First-principles data

[r²SCAN+rVV10 with independent particles and G0W0's gap, at 1064 nm] thorium tritelluride (P21/m): birefringence at 1064 nm, if that lies below the direct gap = 1.109, refractive index at 1064 nm, if that lies below the direct gap = 3.27
[r²SCAN+rVV10 with independent particles and G0W0's gap, at 1064 nm] SbTeI (C2/m): birefringence at 1064 nm, if that lies below the direct gap = 0.667, refractive index at 1064 nm, if that lies below the direct gap = 3.53